Calculations on hexagonal InGaO3 [P63/mmc] with r2SCAN meta-GGA yield an electron effective mass m* of 0.23 mₑ.